a Si dangling bond (backed by three N) with Sb in place of the Si near the interface of Si3N4 on the polar faces of GaN, 1.0 Å into the amorphous Si3N4 from interface 2, the N face, (000-1), of GaN against Si3N4 by TASK (remark: one site in one model; shallow levels aren't counted) -> q (E_VBM ≤ E_F ≤ E_CBM, GaN) 0.00 e